Calculated properties

| formula | symmetry | theory | lattice thermal conductivity along the most conductive direction at 300 K (r2SCAN) [W m-1 K-1] |
|---|---|---|---|
| MgZrO3 | R3c, rhombohedral | DFT (r2SCAN) | 11.26 |
| SrY2O4 | Pnma, orthorhombic | DFT (r2SCAN) | 7.19 |
| Y2ZrO5 | Pnma, orthorhombic | DFT (r2SCAN) | 7.64 |
| Sr2AlO3F | P4/nmm | DFT (r2SCAN) | 8.55 |
| CaGe2O5 | Pbam | DFT (r2SCAN) | 11.97 |
| Ag2MgSiTe4 | I-42m, tetragonal | DFT (r2SCAN) | 1.32 |